Simulation summary

Within DFT-HSE06, KCs3F4 (R3m) is found to have an average electron effective mass of 0.47 m0.
β-Li3N (+1.5% shear strain between [11-20] and [1-100]) was studied in DFT-PBEsol, where its average electron effective mass equals 0.33 m0.
R-Nb2O5 (C2/m) (+1% biaxial strain in the (010) plane) was studied in DFT-r2SCAN, where its average electron effective mass equals 0.69 m0. Experiment gives unstrained Nb2O5 (phase not stated) an electron mass of 3 m_e (density-of-states).
Within DFT-r2SCAN, C18H16Cl2N4Pd (P-1) (at 0.5 GPa) (remark: doubtful) is found to have an average electron effective mass of 8.66 m0.
Within TASK, Al2SeSCl2 (Pm) (remark: doubtful) is found to have an average electron effective mass of 0.48 m0.
AlInCl6 (C2) was studied in rev-vdW-DF2, where its average electron effective mass equals 0.75 m0.
Within DFT-PBEsol, AlInScN3 (P3m1) (+2.4% uniaxial strain along [0001]) is found to have an average electron effective mass of 0.25 m0.
Within DFT-PBEsol, Cd3PbS4 (Pm) is found to have an average electron effective mass of 0.27 m0.
Within DFT-PBEsol, Pb3Mg3Se5Te (P3m1) is found to have an average electron effective mass of 0.62 m0.
SnO (Pca21) was studied in WC, where its average electron effective mass equals 0.51 m0.
TaTiVO6 (P42nm) was studied in DFT-r2SCAN, where its average electron effective mass equals 1.98 m0.
Within LAK, TaCs3O4 (Imm2) is found to have an average electron effective mass of 0.52 m0.
Within DFT (LDA), BaB2O3F2 (P31m) (on the lattice of PbB2O3F2) is found to have an average electron effective mass of 1.52 m0.
Within PBEsol+U+SOC, MnGe4Se5 (I4) (remark: not the ground state; doubtful: the gap is so narrow that the bands may be inverted) is found to have an average electron effective mass of 0.15 m0.
Within mBJ, C5FeO5 (C2/c) (at 6 GPa) is found to have an average electron effective mass of 3.21 m0.
IrRbS2 (P-3m1) was studied in DFT-PBEsol, where its average electron effective mass equals 0.42 m0.